alpha-quartz silicon dioxide, missing oxygen atom neighboring a tin atom occupying a silicon lattice site, charge +1, spin 1/2, about C1 symmetry, nucleus: O with 1 Si at 1.60 Å and 1 Sn at 1.93 Å, 1.93 Å from the atom with the most spin / r²SCAN on HSE06 geometries (remark: this charge is never the stable one; in a test radical the isotropic part was over 25% off the all-electron value) / isotropic ¹⁷O hyperfine constant A_iso: -63.9 MHz / oxygen-17 anisotropic hyperfine constant b, defined by A∥ = a + 2b: -12.0 MHz
alpha-aluminium oxide, hydrogen interstitial neighboring a nitrogen atom occupying an oxygen lattice site, charge -1, spin 1/2, about C1 symmetry, nucleus: O with 4 Al at 1.87 to 1.98 Å and 1 H at 2.04 Å, 2.04 Å from the atom with the most spin, mean of 2 alike / HSE06 (remark: this charge is never the stable one) / isotropic ¹⁷O hyperfine constant A_iso: -39.1 MHz / oxygen-17 anisotropic hyperfine constant b, defined by A∥ = a + 2b: -9.12 MHz / nuclear quadrupole coupling constant of ¹⁷O: 2.31 MHz / EFG asymmetry (Vxx − Vyy)/Vzz: 0.50 / Voronoi atomic spin population ρ: 0.050 electrons / s-orbital spin population in the atom's PAW sphere: 0.005 electrons
monoclinic hafnium dioxide (P2_1/c), lithium interstitial, charge 0, spin 1/2, about C1 symmetry, nucleus: O with 4 Hf at 2.13 to 2.25 Å, 3.82 Å from the atom with the most spin / DD-PBE0 on HSE06 geometries (remark: this charge is never the stable one) / isotropic ¹⁷O hyperfine constant A_iso: -2.98 MHz / oxygen-17 anisotropic hyperfine constant b, defined by A∥ = a + 2b: -3.65 MHz / nuclear quadrupole coupling constant of ¹⁷O: -0.79 MHz / Voronoi atomic spin population ρ: 0.047 electrons
rutile titania, hydrogen interstitial, charge 0, spin 1/2, about C1 symmetry, nucleus: O with 3 Ti at 1.88 to 1.98 Å, 1.98 Å from the atom with the most spin / PBEsol on HSE06 geometries / isotropic ¹⁷O hyperfine constant A_iso: 4.57 MHz / oxygen-17 anisotropic hyperfine constant b, defined by A∥ = a + 2b: -2.32 MHz / nuclear quadrupole coupling constant of ¹⁷O: 0.86 MHz / Voronoi atomic spin population ρ: 0.014 electrons
m-zirconium oxide, oxygen self-interstitial neighboring an oxygen self-interstitial, charge +1, spin 1/2, about C1 symmetry, nucleus: O with 3 Zr at 2.07 to 2.15 Å and 1 O at 2.24 Å, 2.24 Å from the atom with the most spin / HSE06 / isotropic ¹⁷O hyperfine constant A_iso: -28.0 MHz / oxygen-17 anisotropic hyperfine constant b, defined by A∥ = a + 2b: -26.2 MHz / nuclear quadrupole coupling constant of ¹⁷O: -1.43 MHz / EFG asymmetry (Vxx − Vyy)/Vzz: 0.75 / Voronoi atomic spin population ρ: 0.153 electrons / s-orbital spin population in the atom's PAW sphere: 0.004 electrons
zinc(II) oxide, nitrogen atom occupying an oxygen lattice site, charge +1, spin 1, about C1 symmetry, nucleus: O with 4 Zn at 1.95 to 1.99 Å, 3.17 Å from the atom with the most spin / HSE06 (remark: this charge is never the stable one) / isotropic ¹⁷O hyperfine constant A_iso: -2.58 MHz / oxygen-17 anisotropic hyperfine constant b, defined by A∥ = a + 2b: -3.36 MHz / nuclear quadrupole coupling constant of ¹⁷O: -0.78 MHz / EFG asymmetry (Vxx − Vyy)/Vzz: 0.34 / Voronoi atomic spin population ρ: 0.035 electrons / s-orbital spin population in the atom's PAW sphere: 0.001 electrons
cubic indium sesquioxide, ruthenium atom occupying an indium lattice site, charge +2, spin 3/2, on the In site with 6 O at a mean 2.18 Å, about S6 symmetry, nucleus: O with 4 In at 2.11 to 2.25 Å, 4.01 Å from the atom with the most spin, mean of 6 alike / r²SCAN on HSE06 geometries (remark: in a test radical the isotropic part was over 25% off the all-electron value) / isotropic ¹⁷O hyperfine constant A_iso: -0.77 MHz / oxygen-17 anisotropic hyperfine constant b, defined by A∥ = a + 2b: -0.38 MHz
InGaZnO4 (P2/m), Se on O's site, Ga and Zn ordered in rows, charge +3, spin 1/2, on the O site with 1 Ga and 3 In at a mean 2.15 Å, about C1 symmetry, nucleus: O with 1 Se at 1.84 Å, 1 Ga at 1.93 Å and 1 Zn at 2.11 Å, 1.84 Å from the atom with the most spin / PBEsol on HSE06 geometries (remark: this charge is never the stable one) / isotropic ¹⁷O hyperfine constant A_iso: -1.90 MHz / oxygen-17 anisotropic hyperfine constant b, defined by A∥ = a + 2b: -7.99 MHz / nuclear quadrupole coupling constant of ¹⁷O: -6.48 MHz / Voronoi atomic spin population ρ: 0.044 electrons